Simulation summary

ordered ZnSe0.5Te0.25S0.25 (Pmm2)
functional: LDA
remark: doubtful: it includes the strain energy of another functional's geometry
total-energy difference E − E(ordered I-42m): 4.704 meV per atom

ordered InAs0.75Sb0.25 (Amm2)
functional: PET-OMat-S (machine-learned potential)
total-energy difference E − E(ordered I-42m): 6.508 meV per atom

Li2PbGeS4 (P-421m)
functional: PET-OMat-S (machine-learned potential)
total-energy difference E − E(ordered I-42m): 249.2 meV per atom

cadmium indium selenide (C2)
functional: PBE
total-energy difference E − E(ordered I-42m): -2.860 meV per atom

Li3SbTe4 (Pmm2)
functional: PBE+D3
remark: doubtful: it includes the strain energy of another functional's geometry
total-energy difference E − E(ordered I-42m): 96.77 meV per atom

SrPbTi2O6 (P4/mmm), P4/mmm order with 33% unlike pairs
functional: PBEsol
remark: doubtful: the cell's symmetry or starting geometry may have kept it from a lower structure
total-energy difference E − E(ordered I-42m): 1.853 meV per atom